DFT results

When orthorhombic Fe3 Pt1 in Cmcm is calculated with r2SCAN, the 3d-projected local density of states at the Fermi level per eV per iron atom is 0.57 and the 5d-projected local density of states at the Fermi level per eV per platinum atom is 0.33.
We ran r2SCAN on orthorhombic O6 S1 Zr1 in Pnma and found that its magnitude of e²qQ/h at the S site is 0.678 MHz and its highest S NQR frequency is 0.369 MHz.